According to PBEsol on HSE06 geometries, Be on Ga's site next to C on O's site in β-Ga2O3 (C2/m) (charge 0, spin 1/2, on the Ga site with 4 O at a mean 1.84 Å and the O site with 3 Ga at a mean 1.87 Å, about C1 symmetry, nucleus: Ga with 4 O at 1.92 to 2.19 Å and 1 C at 1.99 Å, 1.99 Å from the atom with the most spin) (remark: this charge is never the stable one) has a CQ(⁶⁹Ga) of -42.4 MHz and a Voronoi spin population of the atom of 0.007 electrons.

According to r2SCAN on HSE06 geometries, Fe on Ga's site next to Li on Ga's site in wurtzite GaN (P63mc) (charge -2, spin 5/2, about Cs symmetry, nucleus: Ga with 4 N at 1.88 to 1.99 Å, 3.14 Å from the atom with the most spin, mean of 2 alike) has a CQ(⁶⁹Ga) of -17.9 MHz and a Voronoi spin population of the atom of 0.019 electrons.